DFT results

Q: What does r2SCAN+U give for rhombohedral MoY₃O₆ [R3̄]?
A: The maximum local moment m_max is 1.82 μ_B, the saturation magnetic polarisation Js is 0.00 T and the energy gain of the FM state over the most stable alternative spin configuration is -1 meV per magnetic atom.

Task: estimate the r2SCAN+U+rVV10 result for cubic SnCu₆O₈ [Fm3̄m].
Answer: maximum local moment m_max 0.62 μ_B, saturation magnetic polarisation Js 0.00 T and energy gain of the FM state over the most stable alternative spin configuration -50 meV per magnetic atom

Task: estimate the r2SCAN result for rhombohedral CrAlO₃ [R3c].
Answer: maximum local moment m_max 2.45 μ_B, saturation magnetic polarisation Js 0.77 T and energy gain of the FM state over the most stable alternative spin configuration 8 meV per magnetic atom

Task: estimate the r2SCAN result for LiCoV4O8 [R-3m].
Answer: maximum local moment m_max 2.36 μ_B, saturation magnetic polarisation Js 0.33 T, magnitude of the spin polarisation P at the Fermi energy 100 % and energy gain of the FM state over the most stable alternative spin configuration -57 meV per magnetic atom